{"formula": "wurtzite BeO", "case": "vanadium atom occupying a Be lattice site", "xc": "r2SCAN", "m_loc(V), q = -3, PAW-sphere projection [μ_B]": 2.80}
{"formula": "hexagonal BN", "case": "vanadium atom occupying a B lattice site", "xc": "r2SCAN+rVV10", "m_loc(V), q = -1, PAW-sphere projection [μ_B]": 2.24}